DFT results

As$_4$LiPt$_3$Sr$_2$ (space group No. 115), in the Sr$_2$Pt$_3$LiSb$_4$ lattice by HSEsol → calculated bandgap energy 0.00 eV